{"compound": "EuAl2Se4", "space_group": "Cccm", "method": "r2SCAN+rVV10", "K/G": 1.56, "longitudinal speed of sound [km s⁻¹]": 3.84, "transverse sound velocity [km s⁻¹]": 2.26, "mean sound velocity vm [km s⁻¹]": 2.50, "Debye characteristic temperature [K]": 252, "theoretical minimum κL [W/mK]": 0.53}
{"compound": "AgHg2InSe4", "space_group": "I-42m", "method": "r2SCAN+rVV10", "bulk elastic modulus [GPa]": 51}
{"compound": "K2CrH2F8", "space_group": "P21/c", "method": "HSE06", "calculated minimum direct energy gap [eV]": 3.49}
{"compound": "CsP5", "space_group": "Pmc21", "method": "r2SCAN+rVV10", "cell volume per atom [A^3/atom]": 26.7}
{"compound": "Ba2NiPd", "space_group": "R3m", "method": "r2SCAN+rVV10", "(ρλ)_max (worst transport axis) [×10⁻¹⁶ Ω m²]": 43.7, "spin polarization of the current [%]": -6}
{"compound": "Au2SnSb", "space_group": "P4/mmm", "method": "r²SCAN", "position of the reflectivity dip [nm]": 630, "reflectance at the dip minimum [%]": 77}
{"compound": "RbAg2F5", "space_group": "C2/c", "method": "r²SCAN", "calculated minimum direct energy gap [eV]": 0.77}
{"compound": "EuAt2", "space_group": "P-3m1", "method": "r2SCAN+rVV10", "effective mass of conduction electrons within the a–b plane [m_0]": 0.47}